First-principles data

r2SCAN+rVV10 run on pristine (010) facet of Pnma NiSi (smallest lattice constant b), C atom (in C5MoO5; bonded to O and Mo; one of 5 alike) of reacted Mo(CO)6 (split into C5MoO5 (on Ni and Si) and CO (on Ni)), areal coverage of 0.89 per square nanometer (remark: the thin slab distorts; the surface is metastable, as it has a lower form; other products may be lower) finished: bond length C-O = 1.15 Å, bond length C-Mo = 2.05 Å, height above the adsorbate-free surface's top heavy atom = 2.7 Å
r2SCAN run on monoclinic HfO2 (P21/c), C on O's site next to Mg on Hf's site, charge 0, at a 3-fold site of O, C1 symmetry finished: bond length C-O (at the defect) = 1.329 Å, net spin moment = 2 μB
r2SCAN+rVV10 run on O(2×2)/Ru(0001) surface with hcp-site O at 1/4 ML coverage, C atom (bonded to O and 3 C) of intact adsorbed tBuOH, areal coverage of 0.99 per square nanometer finished: bond length C-O = 1.48 Å, shortest bond length C-C = 1.51 Å, longest bond length C-C = 1.52 Å, height above the adsorbate-free surface's top heavy atom = 2.3 Å
r2SCAN+rVV10 run on adsorbate-free (111) surface of CoSi₂ with Si/Co/Si as its top three atomic layers, C atom (in C2F3O; bonded to O and C, and to Co of the surface) of reacted CF3COOH (split into OH (on Co and Si) and C2F3O (on Co and Si)), areal coverage of 0.91 per square nanometer (remark: other products may be lower) finished: bond length C-O = 1.31 Å, bond length C-C = 1.54 Å, bond length C-Co (to the surface) = 1.83 Å, height above the adsorbate-free surface's top heavy atom = 1.3 Å
r2SCAN+rVV10 run on pristine p(2×2)-reconstructed Ge(100) with buckled dimers, C atom (in CO; bonded to O, and to Ge of the surface) of reacted Mo(CO)6 (split into C5MoO5 (on Ge) and CO (on Ge)), areal coverage of 0.78 per square nanometer (remark: other products may be lower) finished: bond length C-O = 1.14 Å, bond length C-Ge (to the surface) = 1.97 Å, height above the adsorbate-free surface's top heavy atom = 1.1 Å
r2SCAN+rVV10 run on Ir(111), with a quarter layer of O in fcc hollows (2×2), C atom (in C10H10Co2O4; bonded to O and Co, and to Ir of the surface) of reacted dicobalt hexacarbonyl tert-butylacetylene (split into C10H10Co2O4 (on Ir), CO (on Ir and O) and CO2 (with O from the slab, with no bond to the surface)), coverage 0.98 per nm² (remark: other products may be lower) finished: bond length C-O = 1.18 Å, bond length C-Co = 1.95 Å, bond length C-Ir (to the surface) = 1.97 Å, height above the adsorbate-free surface's top heavy atom = 0.7 Å
HSE06 at r2SCAN's lattice run on beta-gallium oxide (C2/m), C substituting for O next to Ti substituting for Ga (CO–TiGa), charge +1, at a 3-fold site of O and a 6-fold site of Ga, Cs symmetry finished: bond length C-O (at the defect) = 1.532 Å
r2SCAN+rVV10 run on clean RuAl(110) surface, C atom (in CO; bonded to O, and to 2 Ru of the surface) of reacted W(CO)6 (split into C4O4W (on Al and Ru) and 2 × CO (on Ru)), areal coverage of 1.00 per square nanometer (remark: other products may be lower) finished: bond length C-O = 1.18 Å, shortest bond length C-Ru (to the surface) = 1.88 Å, longest bond length C-Ru (to the surface) = 2.29 Å, height above the adsorbate-free surface's top heavy atom = 1.6 Å
r2SCAN+rVV10 run on β-Si₃N₄ (0001) facet functionalized with NH₂ at 6.0/nm² and NH at 6.0/nm², C atom (in CO; bonded to O, and to N and Si of the surface) of reacted CO (turned into CH2NO (with NH2 from the slab, on Si)), areal coverage of 0.67 per square nanometer (remark: other products may be lower) finished: bond length C-O = 1.23 Å, bond length C-N (to the surface) = 1.36 Å, bond length C-Si (to the surface) = 1.94 Å, height above the adsorbate-free surface's top heavy atom = 0.3 Å
r2SCAN+rVV10 run on gaseous tris(tert-butoxo)bismuth (Bi(OtBu)3), C atom (bonded to O and 3 C; one of 3 alike), one molecule in free space finished: bond length C-O = 1.44 Å, bond length C-C = 1.53 Å
r2SCAN+rVV10 run on F-terminated Si(100)-(2×1) (one F per dimer atom), C atom (in CO; bonded to O, and to 2 Si of the surface) of reacted CO (inserted into a surface Si-Si bond), areal coverage of 0.85 per square nanometer (remark: other products may be lower) finished: bond length C-O = 1.21 Å, bond length C-Si (to the surface) = 1.95 Å, height above the adsorbate-free surface's top heavy atom = -0.5 Å
r2SCAN+rVV10 run on bare NiAl(110), C atom (in C5O5W; bonded to O and W; one of 4 alike) of reacted W(CO)6 (split into C5O5W (on Al and Ni) and CO (on Ni)), coverage 1.08 per nm² (remark: other products may be lower) finished: bond length C-O = 1.15 Å, bond length C-W = 2.05 Å, height above the adsorbate-free surface's top heavy atom = 2.7 Å
r2SCAN+rVV10 run on clean α-Al₂O₃(0001) slab, C atom (bonded to O and Co; one of 2 alike) of intact adsorbed CoCp(CO)2, areal coverage of 0.73 per square nanometer finished: bond length C-O = 1.17 Å, bond length C-Co = 1.68 Å, height above the adsorbate-free surface's top heavy atom = 2.7 Å
r2SCAN+rVV10 run on pristine (1̄11) facet of m-ZrO₂, C atom (bonded to O and Mo, and to O of the surface) of intact adsorbed Mo(CO)6, areal coverage of 0.75 per square nanometer finished: bond length C-O = 1.27 Å, bond length C-Mo = 2.22 Å, bond length C-O (to the surface) = 1.32 Å, height above the adsorbate-free surface's top heavy atom = 1.2 Å
r2SCAN+rVV10 run on clean W(110) surface, C atom (in C8H8O2Ru; bonded to O and Ru, and to 3 W of the surface; one of 2 alike) of reacted tricarbonyl(1,3-cyclohexadiene)ruthenium (split into C8H8O2Ru (on W) and CO (on W)), areal coverage of 0.88 per square nanometer (remark: other products may be lower) finished: bond length C-O = 1.33 Å, bond length C-Ru = 2.05 Å, shortest bond length C-W (to the surface) = 2.13 Å, longest bond length C-W (to the surface) = 2.31 Å, height above the adsorbate-free surface's top heavy atom = 1.5 Å
r2SCAN+rVV10 run on clean Mo(110) surface, C atom (in C5MoO5; bonded to O and Mo; one of 2 alike) of the adsorbed product of the step Mo(CO)6 → Mo(CO)5* + CO*, areal coverage of 0.89 per square nanometer (remark: the product may have lower forms) finished: bond length C-O = 1.14 Å, bond length C-Mo = 2.04 Å, height above the adsorbate-free surface's top heavy atom = 3.8 Å
r2SCAN+rVV10 run on gaseous bis(acetylacetonato)nickel (Ni(acac)2), C atom (bonded to O and 2 C; one of 4 alike), one molecule in free space finished: bond length C-O = 1.27 Å, shortest bond length C-C = 1.39 Å, longest bond length C-C = 1.50 Å
r2SCAN+rVV10 run on gaseous isocyanic acid (HNCO), C atom (bonded to O and N), one molecule in free space finished: bond length C-O = 1.16 Å, bond length C-N = 1.21 Å
r2SCAN+rVV10 run on clean Rh(111) surface, C atom (in CO; bonded to O, and to 3 Rh of the surface) of the adsorbed product of the step W(CO)5* → W(CO)4* + CO* (earlier: W(CO)6 dissociates at its bond to CO), areal coverage of 1.01 per square nanometer (remark: the product may have lower forms) finished: bond length C-O = 1.18 Å, shortest bond length C-Rh (to the surface) = 2.06 Å, longest bond length C-Rh (to the surface) = 2.08 Å, height above the adsorbate-free surface's top heavy atom = 1.4 Å
r2SCAN+rVV10 run on amorphous SiO2 with 4.1 OH per nm², C atom (in a molecule with no bond to the surface; bonded to O and 2 C; one of 2 alike) of intact adsorbed acetylacetone (enol), coverage 0.69 per nm² (remark: one small patch, and a learned potential made the glass; the surface is metastable, as it has a lower form) finished: bond length C-O = 1.27 Å, shortest bond length C-C = 1.42 Å, longest bond length C-C = 1.49 Å, height above the adsorbate-free surface's top heavy atom = -0.1 Å
r2SCAN+rVV10 run on bare MgO(100), C atom (bonded to O and Mg of the surface) of reacted CF2 (split into CO (with O from the slab, on Mg) and 2 × F (on Mg)), coverage 0.71 per nm² (remark: other products may be lower) finished: bond length C-O (to the surface) = 1.13 Å, bond length C-Mg (to the surface) = 2.35 Å, height above the adsorbate-free surface's top heavy atom = 2.4 Å